* Al2PAs [R-3m], neutral As-on-Al antisite (next to 6 As), 32-atom cell, from the pure elements: r2SCAN ΔE<sub>f</sub> 1.06 eV
* Sr3Cr2O8 [R-3m], neutral Sr vacancy (10-fold site), 26-atom cell, from the pure elements: PBEsol ΔE<sub>f</sub> 4.38 eV
* In<sub>4</sub>GaN<sub>5</sub> [R3m], neutral F at an interstitial site (F<sub>i</sub>), supercell size: 30 atoms, reference: pure elements: HSE06 (remark: doubtful: it includes the strain energy of another functional's geometry) ΔE<sub>f</sub> -1.23 eV
* SrPd<sub>6</sub>Sb<sub>4</sub> [P-6m2], neutral Pd-on-Sb antisite (Pd<sub>Sb</sub>) (9-fold site), supercell size: 33 atoms, reference: pure elements: GAM ΔE<sub>f</sub> 1.49 eV
* InGa7P5As3 [Cm], neutral As vacancy (site 1 of 3), 32-atom cell, from the pure elements: PET-OMAD-S (machine-learned potential) ΔE<sub>f</sub> 2.94 eV
* Y<sub>3</sub>O [P6<sub>3</sub>22], neutral interstitial O (O<sub>i</sub>), Y-rich limit, 24-atom supercell: MACE-MPA-0 (machine-learned potential) ΔE<sub>f</sub> 0.07 eV
* ZnSnO3 [Pnc2], neutral O vacancy (site 4 of 4), 40-atom cell, from the pure elements: LDA (remark: doubtful: it includes the strain energy of another functional's geometry) ΔE<sub>f</sub> 3.61 eV
* Hf<sub>3</sub>TiSe<sub>6</sub>Te<sub>2</sub> [P2/m], neutral vacant Se site (Va<sub>Se</sub>) (next to 2 Hf and 1 Ti), supercell size: 24 atoms, reference: pure elements: PET-OMat-S (machine-learned potential) (remark: doubtful: it includes the strain energy of another functional's geometry) ΔE<sub>f</sub> 2.95 eV
* InGa2PAs2 [Cm], neutral Ga vacancy (next to 2 As and 2 P), 36-atom cell, from the pure elements: r2SCAN ΔE<sub>f</sub> 4.13 eV
* LaY2Al9 [C2/m], neutral Y-on-Al antisite (site 1 of 3), 36-atom cell, from the pure elements: PET-OMat-S (machine-learned potential) ΔE<sub>f</sub> 1.50 eV
* Hf<sub>2</sub>RuSi<sub>2</sub> [P4/mbm], neutral vacant Hf site (Va<sub>Hf</sub>), supercell size: 30 atoms, reference: pure elements: PBEsol ΔE<sub>f</sub> 3.93 eV
* Ti<sub>9</sub>VSi<sub>6</sub> [P312], neutral O at an interstitial site (O<sub>i</sub>), supercell size: 32 atoms, reference: pure elements: OFR2 (remark: doubtful: it includes the strain energy of another functional's geometry) ΔE<sub>f</sub> -5.60 eV